Computed values

half-Heusler TaFeSb [F4̄3m] was studied in DFT (r2SCAN), where its bulk modulus equals 190 GPa.